Task: estimate the r²SCAN result for LiTi2 (I4/mmm).
Answer: ρλ figure of merit for basal-plane transport 19.22 10⁻¹⁶ Ω m² and c-axis resistivity–mean free path product 13.98 10⁻¹⁶ Ω m²

Task: estimate the GGA-PBEsol result for Hf2ZrC2N (P3m1).
Answer: ρλ figure of merit for basal-plane transport 13.28 10⁻¹⁶ Ω m², c-axis resistivity–mean free path product 22.02 10⁻¹⁶ Ω m², polycrystalline Poisson's ratio ν (Hill average) 0.195, vL (polycrystal) 6.812 km s⁻¹, vt (polycrystal) 4.194 km s⁻¹ and ΘD (elastic) 599.5 K

Q: What does GGA-PBEsol give for C2MoTaV (R3m)?
A: The ρλ figure of merit for basal-plane transport is 8.469 10⁻¹⁶ Ω m², the c-axis resistivity–mean free path product is 6.970 10⁻¹⁶ Ω m², the polycrystalline Poisson's ratio ν (Hill average) is 0.281, the vL (polycrystal) is 6.798 km s⁻¹, the vt (polycrystal) is 3.751 km s⁻¹ and the ΘD (elastic) is 555.5 K.

Q: What does GGA-PBEsol give for Ru2GeHf (P4/mmm)?
A: The ρλ figure of merit for basal-plane transport is 20.80 10⁻¹⁶ Ω m², the c-axis resistivity–mean free path product is 63.56 10⁻¹⁶ Ω m², the polycrystalline Poisson's ratio ν (Hill average) is 0.346, the vL (polycrystal) is 5.110 km s⁻¹, the vt (polycrystal) is 2.477 km s⁻¹ and the ΘD (elastic) is 336.0 K.

Task: estimate the optB86b-vdW result for hexagonal close-packed osmium (-0.8% biaxial strain in the (0001) plane).
Answer: ρλ figure of merit for basal-plane transport 6.283 10⁻¹⁶ Ω m², c-axis resistivity–mean free path product 4.276 10⁻¹⁶ Ω m², strain energy 5.145 meV atom⁻¹ and mean in-plane normal stress in the tension-positive convention -7.628 GPa

Q: What does GGA-PBEsol give for GePt2Si (P4/mmm)?
A: The ρλ figure of merit for basal-plane transport is 8.776 10⁻¹⁶ Ω m² and the c-axis resistivity–mean free path product is 7.955 10⁻¹⁶ Ω m².

Q: What does r²SCAN give for alpha-yttrium dicarbide (-2% uniaxial strain along [001])?
A: The ρλ figure of merit for basal-plane transport is 12.61 10⁻¹⁶ Ω m², the c-axis resistivity–mean free path product is 7.760 10⁻¹⁶ Ω m², the strain energy is 8.876 meV atom⁻¹ and the uniaxial stress σ (positive in tension) is -10.76 GPa.

Task: estimate the GGA-PBEsol result for C2TiW (P-4m2).
Answer: ρλ figure of merit for basal-plane transport 9.585 10⁻¹⁶ Ω m² and c-axis resistivity–mean free path product 15.45 10⁻¹⁶ Ω m²

Q: What does r²SCAN give for N2NbZr (P-6m2)?
A: The ρλ figure of merit for basal-plane transport is 19.22 10⁻¹⁶ Ω m² and the c-axis resistivity–mean free path product is 8.425 10⁻¹⁶ Ω m².

Task: estimate the r²SCAN result for AlTiC2 (R-3m).
Answer: ρλ figure of merit for basal-plane transport 7.455 10⁻¹⁶ Ω m² and c-axis resistivity–mean free path product 12.93 10⁻¹⁶ Ω m²

Q: What does r²SCAN give for γ-TiAl (P4/mmm) (at 20 GPa)?
A: The ρλ figure of merit for basal-plane transport is 7.464 10⁻¹⁶ Ω m² and the c-axis resistivity–mean free path product is 9.725 10⁻¹⁶ Ω m².

Task: estimate the GGA-PBEsol result for CuIn2Ni3 (P-6m2).
Answer: ρλ figure of merit for basal-plane transport 16.78 10⁻¹⁶ Ω m², c-axis resistivity–mean free path product 10.38 10⁻¹⁶ Ω m², polycrystalline Poisson's ratio ν (Hill average) 0.308, vL (polycrystal) 4.907 km s⁻¹, vt (polycrystal) 2.583 km s⁻¹ and ΘD (elastic) 345.3 K

Q: What does GGA-PBEsol give for Mo2Ta (I4/mmm)?
A: The ρλ figure of merit for basal-plane transport is 8.279 10⁻¹⁶ Ω m² and the c-axis resistivity–mean free path product is 9.629 10⁻¹⁶ Ω m².

Q: What does r²SCAN give for CoGe2Ni (P4/mmm) (on the lattice of CoNiSi2)?
A: The ρλ figure of merit for basal-plane transport is 7.493 10⁻¹⁶ Ω m² and the c-axis resistivity–mean free path product is 9.523 10⁻¹⁶ Ω m².

Task: estimate the GGA-PBEsol result for gamma-VH2 (Fm-3m) (-1% biaxial strain in the (001) plane).
Answer: ρλ figure of merit for basal-plane transport 7.239 10⁻¹⁶ Ω m², c-axis resistivity–mean free path product 6.632 10⁻¹⁶ Ω m², strain energy 1.273 meV atom⁻¹ and mean in-plane normal stress in the tension-positive convention -3.446 GPa

Q: What does GGA-PBEsol give for HfWC2 (P-3m1) (on the lattice of HfTaC2)?
A: The ρλ figure of merit for basal-plane transport is 15.14 10⁻¹⁶ Ω m² and the c-axis resistivity–mean free path product is 13.51 10⁻¹⁶ Ω m².

Q: What does GGA-PBEsol give for C2NbW (P-6m2) (on the lattice of TaNbC2)?
A: The ρλ figure of merit for basal-plane transport is 8.441 10⁻¹⁶ Ω m² and the c-axis resistivity–mean free path product is 34.14 10⁻¹⁶ Ω m².

Q: What does r²SCAN give for AlCoRhTi (P4mm)?
A: The ρλ figure of merit for basal-plane transport is 10.97 10⁻¹⁶ Ω m² and the c-axis resistivity–mean free path product is 43.21 10⁻¹⁶ Ω m².

Q: What does GGA-PBE give for alpha-titanium (-2.4% biaxial strain in the (0001) plane)?
A: The ρλ figure of merit for basal-plane transport is 13.73 10⁻¹⁶ Ω m², the c-axis resistivity–mean free path product is 9.746 10⁻¹⁶ Ω m², the strain energy is 12.76 meV atom⁻¹ and the mean in-plane normal stress in the tension-positive convention is -5.006 GPa.

Task: estimate the LDA (VWN) result for copper (Cu) (+2% uniaxial strain along [111]).
Answer: ρλ figure of merit for basal-plane transport 6.549 10⁻¹⁶ Ω m² and c-axis resistivity–mean free path product 6.609 10⁻¹⁶ Ω m²

Q: What does GGA-PBEsol give for AgAlCu (P3m1) (on the lattice of NiCuAl)?
A: The ρλ figure of merit for basal-plane transport is 8.838 10⁻¹⁶ Ω m² and the c-axis resistivity–mean free path product is 8.376 10⁻¹⁶ Ω m².

Task: estimate the GGA-PBEsol result for ZrTiGe2 (R-3m).
Answer: ρλ figure of merit for basal-plane transport 46.09 10⁻¹⁶ Ω m²

Task: estimate the GGA-PBEsol result for AlB2-type lutetium diboride (P6/mmm).
Answer: ρλ figure of merit for basal-plane transport 9.410 10⁻¹⁶ Ω m² and c-axis resistivity–mean free path product 11.44 10⁻¹⁶ Ω m²

Task: estimate the r²SCAN result for MoP (P-6m2) (at 4 GPa).
Answer: ρλ figure of merit for basal-plane transport 12.92 10⁻¹⁶ Ω m² and c-axis resistivity–mean free path product 9.109 10⁻¹⁶ Ω m²

Q: What does GGA-PBEsol give for AuCu I?
A: The ρλ figure of merit for basal-plane transport is 8.038 10⁻¹⁶ Ω m² and the c-axis resistivity–mean free path product is 8.713 10⁻¹⁶ Ω m².

Task: estimate the GGA-PBEsol result for Sc2C (P-3m1).
Answer: ρλ figure of merit for basal-plane transport 11.76 10⁻¹⁶ Ω m² and c-axis resistivity–mean free path product 36.88 10⁻¹⁶ Ω m²

Q: What does GGA-PBE give for Pd (Fm-3m) (+2.25% biaxial strain in the (001) plane)?
A: The ρλ figure of merit for basal-plane transport is 4.128 10⁻¹⁶ Ω m² and the c-axis resistivity–mean free path product is 4.162 10⁻¹⁶ Ω m².

Task: estimate the GGA-PBEsol result for HfN3Ti2 (I4/mmm).
Answer: ρλ figure of merit for basal-plane transport 5.954 10⁻¹⁶ Ω m², polycrystalline Poisson's ratio ν (Hill average) 0.234, vL (polycrystal) 7.793 km s⁻¹, vt (polycrystal) 4.590 km s⁻¹ and ΘD (elastic) 699.7 K

Q: What does r²SCAN give for L12 Cu3Pt (-0.75% biaxial strain in the (111) plane)?
A: The ρλ figure of merit for basal-plane transport is 8.396 10⁻¹⁶ Ω m², the c-axis resistivity–mean free path product is 9.798 10⁻¹⁶ Ω m², the strain energy is 1.390 meV atom⁻¹ and the mean in-plane normal stress in the tension-positive convention is -2.450 GPa.

Task: estimate the GGA-PBEsol result for NbRu3Ti2 (P4/mmm).
Answer: ρλ figure of merit for basal-plane transport 11.26 10⁻¹⁶ Ω m², c-axis resistivity–mean free path product 25.04 10⁻¹⁶ Ω m², polycrystalline Poisson's ratio ν (Hill average) 0.317, vL (polycrystal) 6.347 km s⁻¹, vt (polycrystal) 3.286 km s⁻¹ and ΘD (elastic) 448.6 K

Task: estimate the GGA-PBEsol result for hexagonal nickel selenide (P63/mmc).
Answer: ρλ figure of merit for basal-plane transport 10.78 10⁻¹⁶ Ω m² and c-axis resistivity–mean free path product 5.848 10⁻¹⁶ Ω m²

Task: estimate the r²SCAN result for δ′-niobium nitride (+2% biaxial strain in the (0001) plane).
Answer: ρλ figure of merit for basal-plane transport 26.26 10⁻¹⁶ Ω m², c-axis resistivity–mean free path product 17.80 10⁻¹⁶ Ω m², strain energy 19.58 meV atom⁻¹ and mean in-plane normal stress in the tension-positive convention 14.20 GPa